Simulation summary

triclinic NaMn(SO4)2 (P-1) by r²SCAN+U => formation energy -1.8 eV per atom